Computed values

Q: What does PBEsol+D3(BJ) give for InBPAs (space group P3m1) (remark: doubtful: it includes the strain energy of another functional's geometry)?
A: The formation enthalpy is 0.18 eV atom⁻¹.

Task: estimate the GGA-PBE result for V$_2$Ti$_3$Zr$_3$C$_4$N$_4$ (space group P2/m).
Answer: formation enthalpy -1.17 eV atom⁻¹

Q: What does GGA-PBE give for Ru4AlGe3 (space group Im-3m)?
A: The formation enthalpy is -0.35 eV atom⁻¹.

Task: estimate the GGA-PBEsol result for Zn$_3$LiAg$_4$ (space group Im$\bar{3}$m).
Answer: formation enthalpy -0.13 eV atom⁻¹

Q: What does GGA-PBE give for Zr3ScInGa (space group P3m1)?
A: The formation enthalpy is -0.33 eV atom⁻¹.

Task: estimate the GGA-PBE result for Ba2NbRuO6 (space group Fm-3m).
Answer: formation enthalpy -2.41 eV atom⁻¹

Task: estimate the SevenNet-0 (machine-learned potential) result for TiZrSr$_2$O$_6$ (space group I4/m).
Answer: formation enthalpy -3.22 eV atom⁻¹

Task: estimate the MACE-MPA-0 (machine-learned potential) result for ordered Sn$_{0.25}$Si$_{0.75}$ (space group Fmm2).
Answer: formation enthalpy 0.19 eV atom⁻¹

Q: What does GGA-PBE give for Ti3Ag (space group Imm2)?
A: The formation enthalpy is 0.08 eV atom⁻¹.

Task: estimate the MACE-MPA-0+D3(BJ) (machine-learned potential) result for ordered Mg$_{0.25}$Zn$_{0.75}$O (space group Cm).
Answer: formation enthalpy -1.89 eV atom⁻¹

Q: What does PW91 give for LiPd$_2$Mn (space group Fm$\bar{3}$m) (remark: doubtful: it includes the strain energy of another functional's geometry)?
A: The formation enthalpy is -0.32 eV atom⁻¹.

Q: What does r2SCAN+rVV10 give for SnTiS$_3$Se (space group Pm)?
A: The formation enthalpy is -0.96 eV atom⁻¹.